Computed values

compound  symmetry  system  method  remark  E_f [eV]  experiment
CoNi3Si8  Pmmm  neutral Ni vacancy (site 2 of 2), 24-atom cell, from the pure elements  AM05  doubtful: it includes the strain energy of another functional's geometry  2.71  -
Br₃Cl₃Ru₂  Amm2  Br_Cl⁰ (site 1 of 2), 32-atom simulation cell, with respect to the elemental phases  rVV10  -  0.20  -
Bi₄Se₃Te₃  Cm  V_Te⁰ (site 1 of 3), 30-atom simulation cell, with respect to the elemental phases  optB88-vdW  doubtful: it includes the strain energy of another functional's geometry  1.40  -
O₃S₃Sc₄  R32  Scᵢ⁰, 30-atom simulation cell, with respect to the elemental phases  MACE-MPA-0 (machine-learned potential)  -  -0.98  -
CIn₂S  R3m  V_In⁰ (4-fold site), 28-atom simulation cell, with respect to the elemental phases  PBE+D4  doubtful: it includes the strain energy of another functional's geometry  2.22  -
B₂NP  P3m1  V_N⁰, 36-atom simulation cell, with respect to the elemental phases  PET-OMat-S (machine-learned potential)  -  2.64  -
LiSb  P4/mmm  Sb_Li⁰, 32-atom supercell, Li-rich conditions  r2SCAN meta-GGA  doubtful  3.13  -
As₃In₅PSb  Cm  V_As⁰ (site 2 of 3), 30-atom simulation cell, with respect to the elemental phases  DFT (PBEsol)  doubtful  2.24  -
CSiTaW  P1̄  W_Si⁰, biaxial ε_∥ = +1.2%, (001) plane in the ordered lattice's basis, cell size 24 atoms, μ_i at pure-element values  PET-OMAD-S (machine-learned potential)  -  1.85  -
Ge₂SeTe  P3m1  V_Ge⁰ (site 4 of 6), 36-atom simulation cell, with respect to the elemental phases  LAK  doubtful: it includes the strain energy of another functional's geometry  -0.07  -
AlInPSb  R3m  V_Sb⁰, 28-atom simulation cell, with respect to the elemental phases  PET-MAD-S 1.6 (machine-learned potential)  -  -0.09  -
NbWSe4  P-6m2  neutral Nb vacancy, 24-atom cell, from the pure elements  r²SCAN+D3(BJ)  -  4.51  -
Sr2PbO4-type Cd₂O₄Sn  -  V_Cd⁰, 28-atom simulation cell, with respect to the elemental phases  DFT (PBE)  doubtful: it includes the strain energy of another functional's geometry  4.72  -
gahnite (Al₂O₄Zn)  -  V_O⁰, 28-atom simulation cell, with respect to the elemental phases  r2SCAN meta-GGA  -  6.35  -
Mg₂SSe  R3m  Hᵢ⁰, 32-atom simulation cell, with respect to the elemental phases  DFT (PBEsol)  -  1.95  -
3R-S₂W  R3m  V_S⁰ (site 2 of 2), 36-atom supercell, W-rich conditions  r²SCAN+rVV10  doubtful: it includes the strain energy of another functional's geometry  1.75  -
GeN₂OSi  P2₁  V_O⁰, 30-atom simulation cell, with respect to the elemental phases  SevenNet-0 (machine-learned potential)  -  4.96  -
Al₂GaSb₃  Cm  V_Ga⁰, 36-atom simulation cell, with respect to the elemental phases  PET-OMat-S (machine-learned potential)  -  2.30  -
CN₈Si₅  I4̄  V_Si⁰ (site 2 of 2), 56-atom simulation cell, with respect to the elemental phases  DFT (PBE)  doubtful: it includes the strain energy of another functional's geometry  9.42  -
BaCuRuAs2  I-4m2  neutral Ru-on-Cu antisite, 25-atom cell, from the pure elements  DFT (PBE)  -  -0.90  -
CoPd₃Si₁₀Ti  Cm  Pd_Si⁰ (site 9 of 10), 45-atom simulation cell, with respect to the elemental phases  r2SCAN meta-GGA  doubtful: it includes the strain energy of another functional's geometry  -1.38  -
hcp Cu  P6₃/mmc  V_Cu⁰, referenced to the elemental phases, 36 atoms per supercell, biaxial ε_∥ = +2% in (0001)  EAM (force field)  -  1.28  Cu (fcc, Fm-3m): vacancy formation energy 1.14 eV (zero-Zn end of Cu-Zn alloy series, positron annihilation)
AlGa₃P₄  P3m1  Ga_Al⁰, 32-atom simulation cell, with respect to the elemental phases  DFT (PBE)  -  0.43  -
HfO₈TiZr₂  Pm  V_O⁰ (site 5 of 8), 24-atom simulation cell, with respect to the elemental phases  MACE-MPA-0+D3(BJ) (machine-learned potential)  -  4.56  -